First-principles data

Y2Ni3CuSn4 (P-4m2) by DFT-r2SCAN -> Ni–Sn nearest-neighbor distance 2.46 Å, Cu–Sn nearest-neighbor distance 2.55 Å, Y–Sn nearest-neighbor distance 3.27 Å
BaBi2S4 (Cc) by r2SCAN+rVV10 -> Bi–S nearest-neighbor distance 2.60 Å, Ba–S nearest-neighbor distance 3.09 Å
CoPd2Ag (R3m) by DFT-r2SCAN -> Co–Pd nearest-neighbor distance 2.61 Å, Ag–Ag nearest-neighbor distance 2.75 Å
Mn3FeSi4 (R3) by DFT-r2SCAN -> Fe–Si nearest-neighbor distance 2.25 Å, Mn–Si nearest-neighbor distance 2.32 Å
ScMg2Pt9 (P4/mmm) by DFT-r2SCAN -> Mg–Pt nearest-neighbor distance 2.77 Å, Pt–Pt nearest-neighbor distance 2.78 Å, Sc–Pt nearest-neighbor distance 2.79 Å
Pb3Zn3PoO6(PO4)2 (P321) by DFT-r2SCAN -> P–O nearest-neighbor distance 1.52 Å, Zn–O nearest-neighbor distance 1.93 Å, Po–O nearest-neighbor distance 2.04 Å, Pb–O nearest-neighbor distance 2.38 Å
La13Ag2 (P-1) by DFT-r2SCAN -> La–Ag nearest-neighbor distance 3.16 Å, La–La nearest-neighbor distance 3.40 Å
BaLa4Cr4TiO15 (C2/c) by r2SCAN+U -> Ti–O nearest-neighbor distance 1.93 Å, Cr–O nearest-neighbor distance 1.95 Å, La–O nearest-neighbor distance 2.43 Å, Ba–O nearest-neighbor distance 2.64 Å